Computed values

* BaRu2O6 (F222): r2SCAN+rVV10 largest atomic magnetic moment 0.85 μ_B, volume magnetization μ_0M 0.00 T, ferromagnetic stabilization energy relative to the lowest competing magnetic order -221 meV per magnetic atom